DFT results

| compound | symmetry | system | functional | remark | result |
|---|---|---|---|---|---|
| (110)-oriented tetragonal titanium molybdenum antimonide Ti₂MoSb surface | No. 123 | 12.0 Å film | DFT-r2SCAN | - | D(E) averaged from about 0.2 eV below to about 0.2 eV above EF 0.817 states/eV per atom |
| (11-20)-oriented hexagonal Ti-Zn-Ga compound TiZnGa surface | No. 187 | 12.5 Å film | DFT-HSE06 | - | D(E) averaged from about 0.2 eV below to about 0.2 eV above EF 0.384 states/eV per atom |
| BaSr2Zn4 | Immm | - | DFT-PBEsol | - | D(E) averaged from about 0.2 eV below to about 0.2 eV above EF 0.818 states/eV per atom; Voigt–Reuss–Hill shear modulus 10.41 GPa; isotropic Young's modulus in the Voigt–Reuss–Hill (VRH) scheme 27.85 GPa; Poisson's ratio νH in the Hill approximation 0.338; longitudinal sound velocity vl (polycrystalline) 2.989 km/s; S-wave velocity of the polycrystalline material 1.479 km/s |
| (11-20)-oriented hexagonal calcium lanthanum nickel germanide CaLaNi₄Ge₂ surface | No. 187 | 8.1 Å film | DFT-HSE06 | doubtful | D(E) averaged from about 0.2 eV below to about 0.2 eV above EF 0.526 states/eV per atom |
| AlB2-type ZrB2 | P6/mmm | (10-11) surface, 12.9 Å film | DFT-PBEsol | - | D(E) averaged from about 0.2 eV below to about 0.2 eV above EF 0.222 states/eV per atom |
| W3RuIr2 | P4/mmm | (101) surface, 10.7 Å film | HISS | - | D(E) averaged from about 0.2 eV below to about 0.2 eV above EF 0.624 states/eV per atom |
| BaAuAl2Ge | I4mm | (100) surface, 6.6 Å film | DFT-PBEsol | - | D(E) averaged from about 0.2 eV below to about 0.2 eV above EF 0.435 states/eV per atom |
| VPt8 | I4/mmm | - | DFT-HSE06 | - | D(E) averaged from about 0.2 eV below to about 0.2 eV above EF 0.772 states/eV per atom |